Simulation summary

crystal & symmetry & system & functional & remark & result \\
\hline
MgO & Fm-3m & Al on Mg's site next to Ga on Mg's site, charge 0, atom: O with 1 Al at 1.93 Å, 4 Mg at 1.97 to 2.34 Å and 1 Ga at 2.34 Å, 1.9 Å from the defect & PBEsol ΔSCF on r²SCAN geometries & such values missed their lab check & O 1s core-level shift relative to the perfect crystal -0.38 eV \\
bilayer of a-Al$_2$O$_3$ on top of a-InGaZn$_4$O$_7$ & - & O atom (bonded to 1 H at 0.97 Å, 1 Ga at 1.88 Å, 1 Zn at 1.96 Å and 1 In at 2.30 Å; bonded to the added H; 4.2 Å into the amorphous InGaZn4O7 from the interface) at C on O's site with added H (charge +7; 2.8 Å into the amorphous InGaZn4O7 from the interface) in a stack & PBEsol ΔSCF on HSE06 geometries & atoms' shifts narrowly missed their lab check; one small model of the interface; includes a wider rearrangement of the stack; an unsure alignment; atoms move off their sites & O 1s BE shift (reference: mean peak position inside the amorphous InGaZn$_4$O$_7$, defect absent) 2.72 eV; initial-state contribution to the O 1s core-level shift relative to the mean line position inside defect-free amorphous InGaZn$_4$O$_7$ 1.77 eV; screening contribution to the O 1s binding-energy shift with respect to the average inside the a-InGaZn$_4$O$_7$ without the defect 0.95 eV \\